chlorinated α-Al2O3(0001), with 5.1 terminal Cl and 5.1 bridging OH per nm², reaction O-H* + ZrCp(NMe2)3 → O-Zr(C5H5)(NMe2)2* + HNMe2 (first ligand exchange), 1.37 nm² cell / transition-state theory on ωB97M-V//r²SCAN+rVV10 (remark: r2SCAN+rVV10 missed its lab check on barriers; a higher saddle may lie on the way; a lower path may exist; the saddle covers only a later part of the step) / log10 of the rate constant of crossing the barrier in s⁻¹ (from an intermediate, 100 °C): -46.9 / log10 of the rate constant of crossing the barrier in s⁻¹ (from an intermediate, 200 °C): -34.3 / log10 of the rate constant of crossing the barrier in s⁻¹ (from an intermediate, 300 °C): -26.0 / log10 of the rate constant of crossing the barrier in s⁻¹ (from an intermediate, 400 °C): -20.2
otherwise clean GaN(10-10), with one Sc atom in the nearest like top site that isn't bonded to the site, reaction CH3* + H* → CH4(g) (recombinative desorption) at two bonded surface atoms (Ga-CH3 and N-H), 1.32 nm² cell / transition-state theory on RPBE//r²SCAN+rVV10 (remark: r2SCAN+rVV10 missed its lab check on barriers) / log10 of the rate constant of crossing the barrier in s⁻¹ (700 °C): 1.5 / log10 of the rate constant of crossing the barrier in s⁻¹ (900 °C): 3.5 / log10 of the rate constant of crossing the barrier in s⁻¹ (1100 °C): 4.9
amorphous Ta2O5 with 4.7 OH groups per square nanometer, reaction O-H* + O-HfCl3* → (O)2HfCl2* + HCl (later ligand exchange; following O-H* + HfCl4 → O-HfCl3* + HCl; the grafted Hf is bonded to two O and one OH of the surface), 1.27 nm² slab cell / transition-state theory on ωB97M-V//r²SCAN+rVV10 (remark: r2SCAN+rVV10 missed its lab check on barriers; may be largely strain; one patch of a glass that a learned potential made; the products lie above the transition state) / log10 of the rate constant of crossing the barrier in s⁻¹ (100 °C): -0.2 / log10 of the rate constant of crossing the barrier in s⁻¹ (200 °C): 2.6 / log10 of the rate constant of crossing the barrier in s⁻¹ (300 °C): 4.5 / log10 of the rate constant of crossing the barrier in s⁻¹ (400 °C): 5.8
otherwise clean GaN(10-10), reaction H* + H* → H2(g) (recombinative desorption) at two top atoms that face each other across a trough (Ga-H and N-H), 1.32 nm² cell / transition-state theory on RPBE//r²SCAN+rVV10 (remark: r2SCAN+rVV10 missed its lab check on barriers) / log10 of the rate constant of crossing the barrier in s⁻¹ (700 °C): 6.5 / log10 of the rate constant of crossing the barrier in s⁻¹ (900 °C): 7.6 / log10 of the rate constant of crossing the barrier in s⁻¹ (1100 °C): 8.4
otherwise clean (110)-oriented InP surface, reaction Ga(CH3)2* → GaCH3* + CH3* (decomposition of an adsorbed fragment; the group's CH3 moves to a surface In atom that is bonded to its site, and its Ga atom bonds to a surface P atom that is two bonds from its site) at two bonded surface atoms (In-CH3 and P-Ga(CH3)2), 1.47 nm² slab cell / transition-state theory on RPBE//r²SCAN+rVV10 (remark: r2SCAN+rVV10 missed its lab check on barriers) / log10 of the rate constant of crossing the barrier in s⁻¹ (400 °C): 6.6 / log10 of the rate constant of crossing the barrier in s⁻¹ (550 °C): 7.7 / log10 of the rate constant of crossing the barrier in s⁻¹ (700 °C): 8.5
clean Si(111)-2×2 with adatoms, reaction SiCl4(g) → SiCl3* + Cl* (dissociative adsorption; SiCl3 goes to the Si rest atom and Cl to the Si adatom) at an adatom and the nearest rest atom (bare Si and bare Si), periodic cell with a 1.54 nm² cross section / transition-state theory on r²SCAN+rVV10 (remark: this method missed its lab check on barriers; the saddle may be that of another motion) / log10 of the rate constant of crossing the barrier in s⁻¹ (from the adsorbed state, 800 °C): 10.1 / log10 of the rate constant of crossing the barrier in s⁻¹ (from the adsorbed state, 1000 °C): 10.3
diamond(110) that is otherwise H-covered, reaction PH2* → PH* + H* (decomposition of an adsorbed fragment; the group's H moves to a surface C atom that is bonded to its site) at two bonded surface atoms (C-PH2 and bare C), periodic cell with a 1.07 nm² cross section / transition-state theory on r²SCAN+rVV10 (remark: this method missed its lab check on barriers) / log10 of the rate constant of crossing the barrier in s⁻¹ (700 °C): 9.4 / log10 of the rate constant of crossing the barrier in s⁻¹ (900 °C): 10.0 / log10 of the rate constant of crossing the barrier in s⁻¹ (1100 °C): 10.5
SiO2(101) (α-cristobalite, 4.9 single silanols/nm²), reaction O-GaMe2* + glycol → O-GaMe(OCH2CH2OH)* + CH4 (co-reactant's ligand exchange; following O-H* + GaMe3 → O-GaMe2* + CH4; the grafted Ga is bonded to one O and one OH of the surface), periodic cell with a 1.63 nm² cross section / transition-state theory on HSE06-D3(BJ)//r²SCAN+rVV10 (remark: r2SCAN+rVV10 missed its lab check on barriers) / log10 of the rate constant of crossing the barrier in s⁻¹ (from the adsorbed state, 100 °C): -4.1 / log10 of the rate constant of crossing the barrier in s⁻¹ (from the adsorbed state, 200 °C): -0.7 / log10 of the rate constant of crossing the barrier in s⁻¹ (from the adsorbed state, 300 °C): 1.6 / log10 of the rate constant of crossing the barrier in s⁻¹ (from the adsorbed state, 400 °C): 3.1
H-precovered AlN(0001), reaction site excepted, reaction OH* + H* → O* + H2(g) (elimination from an adsorbed fragment; the group's H leaves with the other site's H, and its O atom bonds to that site) at two neighbouring top atoms (Al-OH and Al-H), 0.75 ML H coverage, 1.00 nm² surface cell / transition-state theory on rev-vdW-DF2//r²SCAN+rVV10 (remark: not checked against measurements; the surface rearranged as it relaxed) / log10 of the rate constant of crossing the barrier in s⁻¹ (from the start of the path, 1100 °C): 10.6 / log10 of the rate constant of crossing the barrier in s⁻¹ (from the start of the path, 1350 °C): 10.9 / log10 of the rate constant of crossing the barrier in s⁻¹ (from the start of the path, 1600 °C): 11.2
Ge(110) with H termination away from the reaction site, reaction B(CH3)3(g) → B(CH3)2* + CH3* (dissociative adsorption) at two bonded surface atoms (bare Ge and bare Ge), 1.36 nm² slab cell / transition-state theory on HSE06-D3(BJ)//r²SCAN+rVV10 (remark: r2SCAN+rVV10 missed its lab check on barriers) / log10 of the rate constant of crossing the barrier in s⁻¹ (from the adsorbed state, 300 °C): 5.7 / log10 of the rate constant of crossing the barrier in s⁻¹ (from the adsorbed state, 400 °C): 6.6 / log10 of the rate constant of crossing the barrier in s⁻¹ (from the adsorbed state, 500 °C): 7.4
Cl-covered Si0.5Ge0.5(100) surface (2×1, 1 Cl on each dimer atom), etch step (*Si)GeCl3 + *Si-Cl → *Si-*Si + GeCl4(g), where the two that stay were already bonded before the step (GeCl4 leaving, with a neighbour's Cl; once the site has reacted with 2 HCl), initial d(Ge-Cl) = 2.15, 2.15, 2.15 Å and d(Ge-Si) = 2.43 Å at the reacting Ge, 2.43 Å bond broken, cell area 1.22 nm² / transition-state theory on rev-vdW-DF2//r²SCAN+rVV10 (remark: r2SCAN+rVV10 missed its lab check on barriers; includes the strain of a crowded layer; one random arrangement of the alloy) / log10 of the rate constant of crossing the barrier in s⁻¹ (25 °C): -12.5 / log10 of the rate constant of crossing the barrier in s⁻¹ (250 °C): -1.1 / log10 of the rate constant of crossing the barrier in s⁻¹ (600 °C): 5.0
clean RuO2(110) slab, etch step *OH + *OH → *O + H2O(g) (H2O forming from OH and a neighbouring OH; once the site has reacted with 2 HF), lateral cell area of 1.18 nm² / transition-state theory on r²SCAN+rVV10 (remark: not checked against measurements; r2SCAN+rVV10's magnetism here may be an artefact; the initial surface may have a lower form; the products lie above the transition state) / log10 of the rate constant of crossing the barrier in s⁻¹ (25 °C): -22.0 / log10 of the rate constant of crossing the barrier in s⁻¹ (250 °C): -6.7 / log10 of the rate constant of crossing the barrier in s⁻¹ (600 °C): 1.5